Calculated properties

formula  space group  case  method  remark  result
neutral Mg atom interacting with a neutral Au atom in vacuum  -  state: lowest found, energy reference: free atoms  scalar-relativistic ωB97M-V  not checked against measurements  energy relative to the separated atoms at R = 1.2 Å 48.98 eV; energy relative to the separated atoms at R = 1.3 Å 31.56 eV; energy relative to the separated atoms at R = 1.4 Å 20.30 eV; energy relative to the separated atoms at R = 1.5 Å 12.92 eV; energy relative to the separated atoms at R = 1.6 Å 8.019 eV; energy relative to the separated atoms at R = 1.8 Å 2.511 eV
reaction of aqueous HF$_{2}$⁻ with Si(OSiH$_{3}$)$_{2}$(SiH$_{3}$)-H (a cluster model of the native oxide on silicon) that breaks the Si-H bond  -  extra explicit waters: 3, etchant: 1 M, mechanism: associative  r2SCAN-D4/SMD//B3LYP-D4  this method missed its lab check; a lower path may exist  Gibbs free energy of activation ΔG‡ at 25 °C for the greatest climb from the reactants or any previously reached minimum 100.3 kJ mol⁻¹; log₁₀(k$_{TST}$/s⁻¹) per bond (25 °C, [etchant] = 1 M) -4.8
amorphous In-Ga-Zn oxide (In:Ga:Zn = 1:1:2)  -  O atom (bonded to 2 Ga and 1 Zn; 3.88 Å from the defect) at an O vacancy holding two H (charge 0; as two H on metals; the missing O was bonded to 2 In and 2 Zn; nearest metals Zn at 1.8 Å, In at 2.2 Å, In at 2.4 Å, Zn at 3.0 Å and Ga at 3.4 Å)  DFT (r2SCAN)  such values missed their lab check; a learned potential made the glass  ¹⁷O quadrupole coupling C_Q (eQV_zz/h) 4.83 MHz; EFG asymmetry parameter η 0.72
vacancy-compensated Y-doped Pca2₁ HfO$_{2}$, Y on 6.25% of cation sites and vacancies on 1.56% of O sites  -  (111) thin film under -1% biaxial strain, one quasirandom Hf$_{30}$Y$_{2}$O$_{63}$ supercell  DFT (LDA)  not checked against measurements  mean static relative permittivity at constant strain 20.6; out-of-plane static dielectric constant at fixed strain 21.0; average ion-clamped dielectric constant ε$_{∞}$ 5.09; static dielectric constant along the long a axis at fixed strain 18.4; b-axis static k value at fixed strain 22.2; κ along the polar axis c (static, fixed strain) 21.3
gas-phase reaction OCHCHCO → CHCHO + CO  -  -  ωB97M-V//PBE0-D3(BJ)  not checked against measurements; a species has a lower, rearranged form  ΔH$_{r}$(T = 298 K) 319.8 kJ mol⁻¹
SiO2 on relaxed Si0.75Ge0.25(001)  -  Si atom (bonded to 3 Si at 2.36 to 2.37 Å and 1 Ge at 2.39 Å; 8.8 Å into the Si0.75Ge0.25 from the interface) in a stack  HSE06 ΔSCF  atoms' shifts narrowly missed their lab check; one small model of the interface; the alloy is an ordered stand-in; the frozen core made Si's shifts 12% too large in test molecules  E$_{B}$ − ⟨E$_{B}$⟩ for Si 2p (average taken inside the Si$_{0.75}$Ge$_{0.25}$) 0.00 eV
substitutional B on Si sites at the (110) twin boundary of MnP-type NiSi  -  1 solute atom per 0.68 nm²  DFT (r2SCAN)  not checked against measurements; the fracture surfaces are metastable  solute-induced change in the work of separation per solute atom in the Rice-Wang model, lowest-energy site on either fracture surface (negative = embrittling) -0.28 eV; areal change in separation energy caused by the solute, for the most favorable site on either fracture surface -0.07 J/m^2; energy to transfer the solute from a substitutional site in bulk NiSi to its most stable site on either fracture surface -0.67 eV
Sc$_{2}$Al  P6$_{3}$/mmc, No. 194  -  r2SCAN+rVV10//rev-vdW-DF2  only collinear orders in a small cell were searched  M$_{tot}$ per f.u. 0.79 Bohr magnetons; maximum local magnetic moment 0.43 Bohr magnetons
amorphous hydrogenated silicon carbonitride (a-SiCN:H) containing 39 at.% hydrogen (Si$_{36}$N$_{22}$C$_{28}$H$_{54}$ model)  -  reaction Si-CH3 + H2 → Si-H + CH4 of one molecule with one Si-CH3 bond, one bond selected for low E$_{product}$, r = 1.85 Å, θ(Si–C–X) = 108°/110°/114°, nearest neighbors of attacked Si: 2 N and 2 C, of leaving C: 3 H and 1 Si  r2SCAN+rVV10  the glass is a bond-switching model  ΔZPE of the pre-reaction complex (vs. free molecule + bare glass) 0.06 eV; ZPVE correction to the reaction energy (free molecule and guest-free glass as reactants, by-product released to the gas phase) 0.15 eV
hydroxyl-covered monoclinic HfO$_{2}$($\bar{1}$11) with OH densities of 2.3 nm⁻² (terminal) and 2.3 nm⁻² (bridging)  -  surface O atom (bonded to 2 H and Hf; donating an H bond to O; 0.4 Å above the adsorbate-free surface's top heavy atom) beside intact adsorbed hexafluoroacetylacetone (enol), adsorbate coverage of 0.76 per nm²  r2SCAN ΔSCF on r2SCAN+rVV10 geometries  its lab check passed, but had no case like this; at best metastable, as a reacted form is lower; a bond of the surface opens  binding energy E$_{b}$ of the oxygen 1s level with respect to the vacuum level of the surface without adsorbates (calibrated to one measured line) 538.55 eV; O 1s chemical shift referenced to the substrate's own O 1s line 3.35 eV; initial-state component of the O 1s binding energy shift with respect to the substrate line 1.41 eV; core-hole screening contribution to the O 1s BE shift relative to the substrate signal 1.94 eV
otherwise H-covered Ge(110)  -  reaction Br* + H* → HBr(g) (recombinative desorption) at two bonded surface atoms (Ge-Br and Ge-H), 1.36 nm² cell  rev-vdW-DF2//r2SCAN+rVV10  not checked against measurements  E$_{rxn}$ to fully separated products 1.87 eV; reaction energy, final state = products on the surface before desorption 1.61 eV; E$_{des}$ of the gaseous product 0.26 eV
gaseous ZrCl3(NH2)⁺  -  doublet, cation of: amidotrichlorozirconium  ωB97X-D3(BJ)  -  ZPE 0.749 eV; ω$_{min}$ (harmonic) 61 cm⁻¹; highest harmonic frequency ω$_{max}$ 3520 cm⁻¹
wurtzite AlN with B on 16.7% of the cation sites  -  (0001) film at 0% biaxial strain, one quasi-random Al40B8N48 cell  r2SCAN+rVV10  -  effective coordination number (ECN) of Al 4.0; mean interatomic distance from Al to its bonded neighbors 1.877 angstrom; effective coordination number (ECN) of B 3.9; mean interatomic distance from B to its bonded neighbors 1.649 angstrom; effective coordination number (ECN) of N 3.7; mean interatomic distance from N to its bonded neighbors 1.814 angstrom
an isolated pair of neutral He and Co atoms  -  lowest electronic state found, classical scattering by the repulsive part of the potential, by centre-of-mass energy  scalar-relativistic Hartree-Fock  not checked against measurements  momentum-transfer cross section at 100 eV 1.16 Å²; momentum-transfer cross section at 300 eV 0.553 Å²; momentum-transfer cross section at 1000 eV 0.222 Å²; momentum-transfer cross section at 3000 eV 0.0778 Å²
BuNH2 adsorbed on α-cristobalite SiO2(101) with 2.4 OSiMe3 and 2.4 OH per nm²  -  coverage 0.61 per nm², intact  r2SCAN+rVV10  not checked against measurements; one of several forms of this termination  E$_{ads}$ (negative for stable adsorption) -0.95 eV
bare (110) face of molybdenum  -  reaction C4H9S* + H2O → BuSH + OH* at a full inhibitor layer of butanethiol (bound by BuSH → C4H9S* + ½ H2; 5.9 per nm²), at a gas pressure of 10 Pa, in a 1.54 nm² simulation cell  transition-state theory on rev-vdW-DF2//r2SCAN+rVV10  r2SCAN+rVV10 missed its lab check on layers' densities and losses; a higher saddle may lie on the way  base-10 logarithm of the reverse rate coefficient in s⁻¹ at 250 °C 11.9; base-10 logarithm of the reactive sticking coefficient, 250 °C -11.9